compound  space group  system  method  remark  result
ZrNb2C2  Immm, No. 71  -  HSE06  doubtful: it includes the strain energy of another functional's geometry  formation energy -0.82 eV atom⁻¹
Cd4Se3S  P-43m  -  WC  doubtful: it includes the strain energy of another functional's geometry  mixing enthalpy with respect to F-43m CdS and F-43m CdSe 4.048 meV/atom
Nb2W2S5Te3  Pm, No. 6  vanadium replacing Nb (4-fold site), 1 in 4  HSE06+D3(BJ)  doubtful: it includes the strain energy of another functional's geometry  substitution energy 0.00 eV
Hg2TeBr3  P2_1/c, No. 14  neutral Te antisite on the Hg site (Te_{Hg}) (4-fold site), 24-atom cell, from the pure elements  HSE06+D3(BJ)  doubtful: it includes the strain energy of another functional's geometry  energy of formation 1.43 eV
Hf3Fe2In  P4/mmm  (110) surface, 12.9 Å film  HSE06  doubtful: it includes the strain energy of another functional's geometry  E_surf 2.08 J/m2
FeSi  Pm-3m  Sn substituting for Fe, 25% Sn  r2SCAN  -  average distance from the dopant site to its 8 nearest neighbors 2.606 Å; relative variation of the volume per atom 29.80 %
PdCu2(001)  I4/mmm, No. 139  13.4 Å film  LDA  -  mean density of states in a window of roughly ±0.2 eV centred on EF 0.322 states/eV per atom
LaNb2O6  C2/m  -  PBEsol  -  average volume per atom 14.0 Å³/atom
Mg4IrZn  I4/mcm  Co substituting for Ir, 1 in 8  HSE06  -  mean density of states in a window of roughly ±0.4 eV centred on EF 0.357 states/eV per atom
β-Y2Si2O7  C2/m, No. 12  B replacing Si (B_{Si}), 1 in 6  r2SCAN  -  calculated largest energy gap near the Fermi level 4.290 eV; calculated highest occupied to lowest unoccupied eigenvalue gap 0.742 eV
InGa7TeSe7  P3m1, No. 156  neutral Ga-site vacancy (V_{Ga}) (site 2 of 7), 48-atom cell, from the pure elements  LDA  doubtful: it includes the strain energy of another functional's geometry  energy of formation 2.47 eV
MgHfZrAg(110)  P4mm, No. 99  4.5 Å film  HSE06  -  calculated energy gap 0.00 eV
CaY8  I4/mmm  -  r²SCAN+SOC  doubtful: it includes the strain energy of another functional's geometry  formation energy 0.08 eV atom⁻¹
CaSn2  -  film with its surfaces parallel to the (10-10) planes, about 12 Å thick, with Ga for the outermost Sn  PBEsol  -  vacuum work function 4.03 eV
Ti2VGe2(101)  P4/mbm, No. 127  7.7 Å film  HSE06  doubtful: it includes the strain energy of another functional's geometry  E_surf 2.26 J/m2
ZrBi  P2_13, No. 198  -  BEEF-vdW  -  mean density of states in a window of roughly ±0.4 eV centred on EF 0.523 states/eV per atom